Simulation summary

When the (101) surface of HfTi5N5 [C2/m] is calculated with DFT-r2SCAN, the electron work function is 2.81 eV.

When the monoclinic PrCoSn2 (010) surface [P21/m] is calculated with DFT-r2SCAN, the electron work function is 4.10 eV.

We ran DFT (LDA) on a (001) slab of C54 titanium digermanide [Fddd] and found that its electron work function is 4.29 eV.

We ran DFT-r2SCAN on a (110) slab of GaOsSc$_{2}$ [Fm$\bar{3}$m] and found that its electron work function is 3.90 eV.

We ran DFT-r2SCAN on a (10$\bar{1}$0) slab of Zr$_{19}$Te$_{21}$ [P31m] and found that its electron work function is 3.86 eV.

We ran DFT-r2SCAN on a (210) slab of PtNiW [Pnma] (spin polarisation off) and found that its electron work function is 5.22 eV.

When a (001) slab of NbTi$_{2}$Cl$_{3}$ [C2/m] is calculated with r²SCAN+D4, the electron work function is 4.13 eV.

We ran DFT-r2SCAN on a (310) slab of InSc$_{2}$Ge$_{2}$ [P4/mbm] and found that its electron work function is 3.84 eV.